DFT results

[HSE06] rutile (titanium(IV) oxide), iron at the titanium position (Fe(Ti)), overall spin moment 4 μB when the defect charge is +2, 3 μB when it is +1 (remark: one charge is never the lowest (negative U); the spin is unsure; depends on the cell's size; the host also self-traps holes; such energies were too low in their lab check): vertical photoionisation energy for hole release from charge state +2 = 1.37 eV
[HSE06] diamond cubic elemental silicon [Fd-3m], silicon interstitial (Si(i)), overall spin moment 0 μB when the defect charge is 0, 1 μB when it is -1 (remark: such energies were too low in their lab check): vertical absorption energy for exciting an electron from the defect at charge -1 to the conduction band = 0.09 eV, Eem^vert (h⁺ capture, initial q = -1) = 1.05 eV
[r2SCAN] monoclinic ZrO2 [P21/c], Ba on Zr's site, net spin 2 μB at charge +2 and 1 μB at charge +1 (remark: the same atoms are lower as another defect; one charge would lose its carrier to a band; the host also self-traps holes; such energies were too low in their lab check): vertical photoionisation energy for hole release from charge state +2 = 0.91 eV